{"compound": "O6PuSr2V", "space_group": "P21/c", "method": "r2SCAN+U", "net magnetic moment μ [μB/atom]": 0.50}
{"compound": "CeNa2Se4Th", "space_group": "P2/m", "method": "r2SCAN+rVV10", "net magnetic moment μ [μB/atom]": 0.00}
{"compound": "Cs7Cu6F19", "space_group": "P21/c", "method": "r2SCAN", "net magnetic moment μ [μB/atom]": 0.00}
{"compound": "Ca2NiTeO6", "space_group": "P21/c", "method": "r2SCAN+U", "net magnetic moment μ [μB/atom]": 0.00}
{"compound": "CrSe6Tl3Y2", "space_group": "C2/m", "method": "r2SCAN+rVV10", "net magnetic moment μ [μB/atom]": 0.00}
{"compound": "MnO8W2Y", "space_group": "P1", "method": "r2SCAN+U", "net magnetic moment μ [μB/atom]": 0.00}
{"compound": "AcNa2O6Pu", "space_group": "P21/c", "method": "r2SCAN+U", "net magnetic moment μ [μB/atom]": 0.00}
{"compound": "Ni6Rh2Pt", "space_group": "C2/m", "method": "r2SCAN", "net magnetic moment μ [μB/atom]": 0.81}
{"compound": "Cs2Cu3PaCl12", "space_group": "R-3m", "method": "r2SCAN+U+rVV10", "net magnetic moment μ [μB/atom]": 0.00}
{"compound": "PaPuS4Tl2", "space_group": "P2/m", "method": "r2SCAN+rVV10", "net magnetic moment μ [μB/atom]": 0.00}
{"compound": "Ce8CrS17", "space_group": "C2/m", "method": "r2SCAN", "net magnetic moment μ [μB/atom]": 0.15}
{"compound": "CoIn2", "space_group": "P-1", "method": "r2SCAN", "net magnetic moment μ [μB/atom]": 0.21}
{"compound": "NiPt12Rh3", "space_group": "P4/mmm", "method": "r2SCAN", "net magnetic moment μ [μB/atom]": 0.48}
{"compound": "Ce3Na4NpS8", "space_group": "R-3m", "method": "r2SCAN", "net magnetic moment μ [μB/atom]": 0.44}
{"compound": "Ca3NbO6", "space_group": "P21/c", "method": "r2SCAN", "net magnetic moment μ [μB/atom]": 0.10}
{"compound": "AuCeSi", "space_group": "P-6m2", "method": "r2SCAN", "net magnetic moment μ [μB/atom]": 0.39}
{"compound": "Ba5O21Yb8Zn4", "space_group": "I4/m", "method": "r2SCAN", "net magnetic moment μ [μB/atom]": 0.00}
{"compound": "NaLiGd2F8", "space_group": "Cmcm", "method": "r2SCAN", "net magnetic moment μ [μB/atom]": 0.00}
{"compound": "Ti5Rh4Pd", "space_group": "Pmmm", "method": "r2SCAN", "net magnetic moment μ [μB/atom]": 0.00}
{"compound": "MnRhRuZr", "space_group": "F-43m", "method": "r2SCAN", "net magnetic moment μ [μB/atom]": 1.11}
{"compound": "Bi2Li3PuSe6", "space_group": "C2/m", "method": "r2SCAN", "net magnetic moment μ [μB/atom]": 0.00}
{"compound": "Ni5Pt7", "space_group": "P-1", "method": "r2SCAN", "net magnetic moment μ [μB/atom]": 0.59}
{"compound": "Au6CuMn", "space_group": "C2/m", "method": "r2SCAN", "net magnetic moment μ [μB/atom]": 0.00}
{"compound": "O16Ti3V5", "space_group": "Cm", "method": "r2SCAN+U", "net magnetic moment μ [μB/atom]": 0.21}
{"compound": "CrF10Sb", "space_group": "P21/c", "method": "r2SCAN+U+rVV10", "net magnetic moment μ [μB/atom]": 0.08}
{"compound": "CaCoO6Te", "space_group": "Cc", "method": "r2SCAN+U", "net magnetic moment μ [μB/atom]": 0.11}
{"compound": "Bi2NiO12Pb2Ti3", "space_group": "P1", "method": "r2SCAN+U", "net magnetic moment μ [μB/atom]": 0.00}
{"compound": "Be2F8KMg", "space_group": "P-1", "method": "r2SCAN", "net magnetic moment μ [μB/atom]": 0.08}
{"compound": "Cu2Rh", "space_group": "Cm", "method": "r2SCAN", "net magnetic moment μ [μB/atom]": 0.00}
{"compound": "Cr2O8OsTl", "space_group": "Cmmm", "method": "r2SCAN+U", "net magnetic moment μ [μB/atom]": 0.00}
{"compound": "MgMn5O24P6Ti", "space_group": "P1", "method": "r2SCAN+U", "net magnetic moment μ [μB/atom]": 0.14}
{"compound": "NaAgPuCl6", "space_group": "P-31c", "method": "r2SCAN+rVV10", "net magnetic moment μ [μB/atom]": 0.44}